DFT results

Within r²SCAN, La2Pd12As7 (P-3) is found to have an electron occupation of the 4s subshell per arsenic atom of 1.6, a centroid of the occupied As 4s PDOS (E<sub>F</sub> = 0) of -11.93 eV, an electron occupation of the 4p subshell per arsenic atom of 3.5 and a centroid of the occupied As 4p PDOS (E<sub>F</sub> = 0) of -4.30 eV.
Within r²SCAN+rVV10, AmCuTlSe<sub>3</sub> (Cmcm, #63) is found to have an electron occupation of the 5f subshell per americium atom of 6.4, a centroid of the occupied Am 5f PDOS (E<sub>F</sub> = 0) of -0.95 eV, an electron occupation of the 4p subshell per selenium atom of 4.4 and a centroid of the occupied Se 4p PDOS (E<sub>F</sub> = 0) of -2.49 eV.
C<sub>32</sub>H<sub>28</sub>CuN<sub>4</sub>O<sub>8</sub> (P-1, #2) was studied in r²SCAN+rVV10, where its electron occupation of the 2p subshell per nitrogen atom equals 3.7, its occupied N 2p band center relative to the valence band maximum equals -4.42 eV, its electron occupation of the 1s subshell per hydrogen atom equals 0.7, its occupied H 1s band center relative to the valence band maximum equals -5.94 eV, its electron occupation of the 3d subshell per copper atom equals 9.3 and its occupied Cu 3d band center relative to the valence band maximum equals -2.05 eV.
Within r²SCAN, Sr2PdZn3Sn4 (P-4m2) is found to have an electron occupation of the 5p subshell per tin atom of 3.5 and a centroid of the occupied Sn 5p PDOS (E<sub>F</sub> = 0) of -2.73 eV.